First-principles data

* β-Si3N4 (0001) facet functionalized with NH2 at 6.0/nm² and NH at 6.0/nm², Cl atom (in AlCl2; bonded to Al; accepting an H bond from N; one of 2 alike) of the adsorbed product of the step N-H* + AlCl3 → N-AlCl2* + HCl, coverage 0.67 per nm²: r2SCAN on r2SCAN+rVV10 geometries (remark: the product may have lower forms) net Bader charge of the chlorine atom in the ground state -0.83 e, final-state Bader charge of Cl, including the core-hole charge 0.00 e, change in adsorbate Bader electron population from the ground state to the core-hole state (overestimates electron transfer) 0.16, initial-state Cl 2p3/2 CLS range over like atoms (max − min) 0.26 eV
* α-cristobalite SiO2(101) with 4.9 single silanols per nm², band of the O-H stretch of OH bonded to Si (2 modes per cell) at the reacting site before the step O-H* + SiMe2(NMe2)2 → O-SiMe2(NMe2)* + HNMe2, 1.6 nm² cell: rev-vdW-DF2 (remark: not checked against measurements) IR intensity per cell with the field normal to the surface 5.4 km/mol
* the gas-phase dissociation NH2OH⁺ → HONH⁺ + H, parent molecule: hydroxylamine: ωB97M-V//ωB97X-D3(BJ) (remark: not checked against measurements) 0 K dissociation energy 3.97 eV
* gaseous MoSF3⁻, triplet, anion of: trifluorosulfidomolybdenum: B2GP-PLYP-D3(BJ)//ωB97X-D3(BJ) (remark: the singlet is spin-contaminated, so the true gap is probably about twice this) electronic energy of the singlet state with respect to the triplet state 0.33 eV
* layer of Cl adatoms on the Si-terminated (10-12) surface of TaSi2, 1.53 nm² cell: optB88-vdW//rev-vdW-DF2 (remark: not checked against measurements; the surface itself rearranges; at best metastable in rev-vdW-DF2; may be far too high, as forms that rebuild the surface were set aside) average formation energy per adsorbate with respect to Cl2 gas, 12.4 adsorbates/nm² -1.62 eV
* W grown pseudomorphically on Ti(0001): PBEsol (remark: the same calculation in r2SCAN+rVV10 missed its lab check on wetting; the slab's magnetism may be an artefact) energy cost per film atom of growing monolayer 1 from strain-free bulk metal (negative when wetting is favoured) 0.68 eV, layer-resolved formation energy per atom, ML 2, relative to unstrained bulk metal 0.30 eV, layer-resolved formation energy per atom, ML 3, relative to unstrained bulk metal 0.38 eV, areal energy cost of depositing the first monolayer from the bulk metal (negative if favorable) 1.50 J m-2, binding energy per atom of the first monolayer relative to free atoms (positive = bound) 8.46 eV, ΔE_bury per atom (first ML beneath one substrate layer) -0.47 eV
* Al(111) (clean surface), surface Al atom (bonded to 9 Al, and to Cl and Mo of the adsorbate; 0.1 Å above the adsorbate-free surface's top heavy atom) beside the adsorbed product of the step MoOCl4 → MoOCl3* + Cl*, coverage 0.91 per nm²: r2SCAN ΔSCF on r2SCAN+rVV10 geometries (remark: its lab check passed, but had no case like this; the product may have lower forms) Al 2p3/2 core-level binding energy relative to EF (calibrated against one experimental peak) 72.81 eV, EB(Al 2p3/2) − EB(substrate Al 2p3/2) 0.16 eV, initial-state term of ΔEB(Al 2p3/2) relative to the substrate line 0.18 eV, final-state relaxation term in BE(Al 2p3/2) − BE(substrate Al 2p3/2) -0.02 eV
* Co(CO)3(NO) adsorbed on hydroxylated monoclinic HfO2(-111), with 2.3 terminal OH and 2.3 bridging OH per nm², coverage 0.76 per nm², intact: HSE06-D3//r2SCAN+rVV10 (remark: not checked against measurements; a bond of the surface opens) Ead (negative values indicate attraction to the surface) -0.97 eV
* rocksalt magnesium oxide, Mn interstitial (Mn_i): r2SCAN (remark: the guest may have taken a host atom's site) QTAIM charge of the Mn atom with the defect in the +4 charge state 1.88 e
* single Co atom on a freestanding h-BN sheet, one layer thick, with a divacancy, at the transition state for passing through: r2SCAN+rVV10 out-of-plane distance from the centre plane of the sheet 0.03 angstrom, net atomic charge of Co from Bader analysis 0.84 e, site-projected moment of Co (Hirshfeld scheme) 2.29 μ_B, total magnetic moment 3 μ_B, minimum Co–N separation 1.84 angstrom, minimum Co–B separation 2.09 angstrom
* N2O on a Si(100)-(2×1) slab whose dimer atoms each carry one F, coverage 0.85 per nm², intact: r2SCAN+rVV10 (remark: not checked against measurements; at best metastable, as a reacted form is lower in r2SCAN+rVV10) Ead (negative values indicate attraction to the surface) -0.39 eV
* zirconium trialuminide (Al3Zr) [I4/mmm], Zr randomly substituted for Al, D023 structure, 5.8 per 100 lattice sites, or 8% of the Al sites: PBEsol root-mean-square displacement of atoms from their ideal lattice positions 0.09 angstrom, largest principal strain against the perfect crystal at equal volume (in any cell, uncertain by up to 2 points) 1.1 %
* cleavage of the Ge–Ge bond in the Ge cluster model GeH(GeH3)2-GeH3 by aqueous OH⁻, 3 further explicit waters, etchant at 1 mol/L, direct path with no adduct: ωB97M-V/SMD//B3LYP-D4 (remark: this method missed its lab check; no saddle was found, so a constrained structure stands in for it) electronic energy of the first transition state relative to the separated reactants (Ge-O forms and Ge-Ge breaks) 42.5 kJ/mol
* gaseous AlH(SH), name: hydrido(sulfanyl)aluminium: binary-encounter-Bethe (BEB) theory on Hartree-Fock orbitals with an ωB97M-V threshold (remark: not checked against measurements) total electron-impact ionization cross section at 8 eV 0.0314 Å², total electron-impact ionization cross section at 10 eV 0.449 Å², total electron-impact ionization cross section at 12 eV 1.11 Å², total electron-impact ionization cross section at 15 eV 2.48 Å², total electron-impact ionization cross section at 20 eV 4.62 Å², total electron-impact ionization cross section at 30 eV 6.91 Å²
* LaCl3 surface with (10-10) orientation, reaction La* + 3 Cl* + 3 Hhfac(g) → La vacancy + La(hfac)3(g) + 3 HCl(g) at a top La atom (originally bonded to 8 Cl), 1.96 nm² cell: rev-vdW-DF2//r2SCAN+rVV10 (remark: r2SCAN+rVV10 missed its lab check on which materials etch) total reaction energy per atom removed 3.21 eV
* amorphous Al2O3 surface bearing 7.2 OH groups per nm², reaction O-H* + Ru(tmm)(CO)3 → O-Ru(CO)3(tmm·H)* (Ru(tmm)(CO)3 = tricarbonyl(trimethylenemethane)ruthenium) at a full inhibitor layer of aniline (bound by aniline + OH* → C6H6N* + H2O; 4.5 per nm²), 1.11 nm² cell, gas at 10 Pa: transition-state theory on optB88-vdW//r2SCAN+rVV10 (remark: not checked against measurements; from a constrained structure, not a true saddle; one patch of a glass that a learned potential made; the slab has a lower form; with estimated vibrations) common logarithm of the forward reaction rate coefficient (per second, from the adsorbed state) at 250 °C -70.4